Si dangling bond back-bonded to three Si atoms near the Si₂N₂O/Si(001) interface, 1.0 Å into the Si from interface 2, total charge 0, reaction: Si• + H2O → Si-OH + H by LC-ωPBE (remark: one path at one site in one model; the bonds that change differ from those named; the released atom ends up bonded, not free; not checked against measurements) => transition-state energy, ETS, with the bare neutral dangling bond and H₂O in the gas phase as the energy zero 1.58 eV, energy of the reaction-path end point relative to the neutral dangling bond and H₂O at infinite separation -0.01 eV
Ge dangling bond back-bonded to three Ge atoms near the SiO₂/Ge(001) interface, 1.1 Å into the Ge from interface 2, total charge 0, reaction: Ge• + H2O → Ge-OH + H by DFT (r2SCAN) (remark: one path at one site in one model; the released atom ends up bonded, not free; a higher saddle may be missing; not checked against measurements) => transition-state energy, ETS, with the bare neutral dangling bond and H₂O in the gas phase as the energy zero 1.26 eV
silicon dangling bond backed by one germanium, one oxygen and one silicon atom near the interface of HfO₂/SiO₂ on Si₀.₅Ge₀.₅(001) strained to the silicon lattice, 0.7 Å into the Si0.5Ge0.5 from interface 1, the upper (001) face of Si0.5Ge0.5 against SiO2, total charge 0, reaction: Si• + H2O → Si-OH + H by RPBE (remark: one path at one site in one model; the released atom ends up bonded, not free; r2SCAN's zero-point terms may not suit the hybrids; not checked against measurements) => transition-state energy, ETS, with the bare neutral dangling bond and H₂O in the gas phase as the energy zero 0.79 eV